According to r²SCAN + Boltzmann transport with a constant mean free path, In$_4$PbBi$_3$ (I4/mcm) (geometry optimized at the r²SCAN level) (remark: not checked against measurements; without dispersion, so weakly bound layers or chains may lie too far apart) has a transverse ordinary magnetoresistance Δρ/ρ$_0$ (three-axis mean, B × mean free path = 100 T·nm) of 8.8 %, a transverse ordinary magnetoresistance Δρ/ρ$_0$ (three-axis mean, B × mean free path = 1000 T·nm) of 140 %, a longitudinal orbital magnetoresistance Δρ/ρ at Bℓ = 100 T nm, averaged over three axes of 4.4 % and a longitudinal orbital magnetoresistance Δρ/ρ at Bℓ = 1000 T nm, averaged over three axes of 50 %.
According to ωB97X-D3(BJ), the reactant complex of the gas-phase reaction Hf(CH3)2Cp2 + HOSiH2OSiH2OH → Hf(OSiH2OSiH2OH)(CH3)2Cp + CpH (singlet; second reactant: a molecular model of a pair of neighbouring silanols; surface modeled: silica) has a molar entropy at 298 K and 1 bar referenced to the isolated reactants of -179.5 J/(mol K) and a net charge of the first reactant fragment from Hirshfeld population analysis of 0.02 e.
At the DFT (LDA) level, polar orthorhombic (Pca21) ZrO2 with B on 6.25% of the cation sites and compensating vacancies on 1.56% of the O sites (stress-free, one quasi-random Zr30B2O63 cell) shows an average clamped static dielectric constant of 23.4, a clamped static relative permittivity along a (long axis) of 20.4, a clamped static relative permittivity along b of 24.0 and an ε$_{cc}$(0) at fixed strain, c being the polar axis of 25.9.
At the r²SCAN+rVV10 level, Cl2 adsorbed on bare Rh(111) (coverage 1.01 per nm², reacted: split into 2 × Cl (on Rh), 1 Cl-Cl bond opened) shows a Σq_Bader over the original adsorbate atoms of -0.82 e and a ΔΦ of -0.04 eV.
According to DFT-r2SCAN, an O atom (bonded to 1 In and 2 Ga; 2.80 Å from the defect) at an O vacancy (charge +2; the missing O was bonded to 1 In, 1 Ga and 1 Zn; nearest metals Zn at 2.4 Å, In at 2.9 Å, Ga at 3.2 Å, Ga at 3.3 Å and Ga at 3.4 Å) in amorphous In-Ga-Zn oxide (In:Ga:Zn = 1:3:2) (remark: not checked against measurements; a learned potential made the glass; without the cell's charged background, about 0.2 eV higher per unit of positive charge; with the core hole its sign may differ) has a ΔE$_B$(O 1s, initial state) with respect to the pristine-film O average of 0.32 eV and an initial-state O 1s core-level binding energy shift relative to the same atom in the defect-free structure of 0.13 eV.
According to r²SCAN+rVV10, polar o-HfO$_2$ co-doped on the cation sublattice with Al (3.12%) and Ta (3.12%) (0 GPa, one Hf$_{30}$AlTaO$_{64}$ quasirandom supercell, spatially uniform +P to −P switching, cross-plane oxygen motion through Pbcm) has a transition-state volume per cation of 32.05 Å^3 and a calculated band-gap energy (at the transition state) of 4.26 eV.
At the ωB97M-V//ωB97X-D3(BJ) level, the gas-phase dissociative ionization e⁻ + InMe2(SiH3) → InMe(SiH3)⁺ + CH3 + 2 e⁻ (remark: not checked against measurements) shows a thermochemical onset at 0 K of 8.58 eV.
At the one-shot HSE06 on r²SCAN+rVV10 orbitals and geometries level, a free-standing (001) film of 4 cation layers cut from non-polar orthorhombic (Pbcn) Hf0.5Zr0.5O2 (indexed on a 5.0 × 5.7 × 5.2 Å cell, Hf and Zr in alternate planes, bare) (remark: not checked against measurements; the k-mesh can miss a band edge) shows an ionisation energy (mean of both faces) of 7.66 eV, a mean electron affinity of the two faces of 2.49 eV and a calculated band-gap energy (counting any surface states) of 5.17 eV.
At the RPBE-D3//r²SCAN+rVV10 level, SiH2(NEt2)2 adsorbed on bare anatase TiO2(101) (molecular adsorption, coverage 0.52 nm⁻²) (remark: not checked against measurements; partly dissociated, with a bond stretched by over 18%; at best metastable, as a reacted form is lower in r2SCAN+rVV10) shows an E$_{ads}$ (negative for stable adsorption) of -1.12 eV.
According to PBEsol ΔSCF on r²SCAN+rVV10 geometries, an O atom (bonded to H and C, and to Ir of the surface) of intact adsorbed EtOH on bare Ir(111) (coverage 0.98 per nm²) has a BE(O 1s) relative to the Fermi edge with single-line experimental calibration of 532.66 eV.
According to HSE06 + Boltzmann transport with a constant mean free path, MgGa$_2$ (Pbam) (geometry optimized at the r²SCAN level, axis convention c < a < b) (remark: the same calculation in r2SCAN missed its lab check; so anisotropic that a polycrystal's value can lie far from the mean) has an ordinary Hall coefficient R$_0$ at 295 K in a weak field parallel to a (negative for electron-like carriers) of 0.460 ×10⁻¹⁰ m³/C, a weak-field ordinary Hall coefficient at 295 K with the magnetic field along the b axis of -1.34 ×10⁻¹⁰ m³/C, an ordinary Hall resistivity per unit field ρ$_H$/B at 295 K for weak B along c (negative for electron-like conduction) of 8.36 ×10⁻¹⁰ m³/C and an ordinary ⟨R$_H$⟩ (295 K, B → 0, orientation average) of 2.50 ×10⁻¹⁰ m³/C.
At the DFT-PBEsol level, the band of the scissor of CH2 bonded to two C (mixed with the antisymmetric deformation of CH3 bonded to C; one mode per cell) at the reacting site after the step O-H* + Si(nPr)Cl3 → O-Si(nPr)Cl2* + HCl on α-cristobalite SiO$_2$(101) surface with 4.9 single silanol groups per nm² (A$_{cell}$ = 1.6 nm²) (remark: not checked against measurements; the product may have lower forms) shows a surface-normal component of the infrared intensity per cell of 0.0 km/mol.
According to r²SCAN with HSE06 band edges, Fe on C's site in 4H-SiC (P63mc) (on the 2a site with 4 Si neighbours at a mean 1.89 Å) (remark: such peaks were too low in GaN; this method missed its lab check on levels) has a vertical emission energy for radiative hole capture by the 0 state of 1.28 eV.
At the r²SCAN-D4//ωB97X-D3(BJ) level, gaseous SiH3(NC4H8) (name: (pyrrolidino)silane) (remark: not checked against measurements) shows a VIE of 8.12 eV and an adiabatic ionisation energy of 7.50 eV.
According to B2GP-PLYP-D3(BJ)//ωB97X-D3(BJ), the gas-phase dissociation PH2(vinyl) → PH(vinyl) + H (remark: not checked against measurements) has a bond dissociation energy (BDE) at 0 K of 3.16 eV.
At the PBE0-D3(BJ)/SMD//B3LYP-D4 with no outer waters level, the aqueous conversion of [Hg(NH3)3(H2O)2]²⁺ (trigonal bipyramidal, singlet) to [Hg(NH3)3(H2O)]²⁺ (tetrahedral, singlet) (stoichiometry completed with H₂O(l)) (remark: not checked against measurements) shows a standard Gibbs energy change at 25 °C of -7.3 kJ/mol.
According to transition-state theory on optB88-vdW//r²SCAN+rVV10, the reaction N-H* + MoO2Cl2 → N-MoO2Cl* + HCl at a full inhibitor layer of butanoic acid (bound by nPrCOOH + NH2* → C4H7O2* + NH3; 4.3 per nm²) on amorphous Si3N4 with 4.3 NH2 and 4.3 NH per nm² (1.16 nm² cell, gas at 10 Pa) (remark: not checked against measurements; its edge-sharing tetrahedra may be unusually reactive; one patch of a glass that a learned potential made; the slab has a lower form; with estimated vibrations) has a log10(r$_{net}$ / s⁻¹) per site at 250 °C, competing reactions neglected of -5.2, a log10(r$_{net}$ / s⁻¹) per site at 400 °C, competing reactions neglected of -4.1 and a log10(r$_{net}$ / s⁻¹) per site at 550 °C, competing reactions neglected of -3.4.
At the r²SCAN-D4/SMD//B3LYP-D4 level, the aqueous cleavage of the Si-C bond of Si(OH)3-CH=CH2 (a cluster model of a low-k film, as made or after a plasma) by acid hydrolysis with H3O⁺ (3 further explicit waters, etchant at 1 mol/L, direct path with no adduct) (remark: this method missed its lab check; probably too high, as the hydronium must stay beside the bond) shows a free energy of activation ΔG$_{act}$ (25 °C, max. rise from reactants or any prior minimum) of 116.5 kJ/mol and a log₁₀(k$_{TST}$/s⁻¹) per bond (25 °C, [etchant] = 1 M) of -7.6.
According to DFT-r2SCAN, an In atom (bonded to 5 O; to 6 O without the defect; 2.22 Å from the defect) at an O vacancy (charge +2; the missing O was bonded to 3 In and 1 Ga; nearest metals In at 2.2 Å, Ga at 2.2 Å, In at 2.4 Å, In at 2.9 Å and Zn at 3.5 Å) in glassy InGaZnO$_4$ (remark: not checked against measurements; a learned potential made the glass; without the cell's charged background, about 0.2 eV higher per unit of positive charge; with the core hole its sign may differ) has a ΔE$_B$(In 1s, initial state) with respect to the pristine-film In average of 0.00 eV and an initial-state In 1s core-level binding energy shift relative to the same atom in the defect-free structure of 0.30 eV.
At the r²SCAN+rVV10 level, Al-doped m-ZrO$_2$ (P21/c), 12.5 cat% Al, with 3.12% compensating O vacancies (relaxed lattice parameters and positions (zero stress), one Zr$_{28}$Al$_4$O$_{62}$ SQS, no configurational averaging) (remark: not checked against measurements) shows a Hill-averaged bulk modulus of 172 GPa and an arithmetic mean of the Voigt and Reuss shear moduli of 87 GPa.
According to scalar-relativistic r²SCAN, a single gas-phase pair of neutral K and Au atoms (lowest-energy electronic solution found, vs. two non-interacting atoms) (remark: not checked against measurements) has an interaction potential at an internuclear distance of 1.3 Å of 42.15 eV, an interaction potential at an internuclear distance of 1.4 Å of 27.33 eV, an interaction potential at an internuclear distance of 1.5 Å of 17.55 eV, an interaction potential at an internuclear distance of 1.6 Å of 11.06 eV, an interaction potential at an internuclear distance of 1.8 Å of 3.786 eV and an interaction potential at an internuclear distance of 2 Å of 0.334 eV.
According to ωB97X-D3(BJ), gaseous HfI2 (name: hafnium diiodide) has a charge on the Hf atom from Hirshfeld population analysis (HPA) of 0.32 e and a Hirshfeld partial charge on each iodine atom of -0.16 e.
According to r²SCAN+rVV10//rev-vdW-DF2, the reaction SiH3F* → SiH2F* + H* on Ni-terminated δ-Ni2Si(100) (axes b < a < c) (remark: the same calculation in rev-vdW-DF2 missed its lab check; it probably has a faster way to split) has a forward barrier E$_a$,fwd, referenced to the adsorbed reactant of 0.23 eV and an apparent activation energy relative to the gas-phase reactant of -1.90 eV.
At the a collision-limit estimate on CCSD(T)//PBE0-D3(BJ) level, the gas-phase reaction AsH2(iBu) → AsH2 + iBu (remark: not checked against measurements) shows an upper bound on log10(k∞/s⁻¹) at 200 °C of -9.3, an upper bound on log10(k∞/s⁻¹) at 300 °C of -4.4 and an upper bound on log10(k∞/s⁻¹) at 400 °C of -0.9.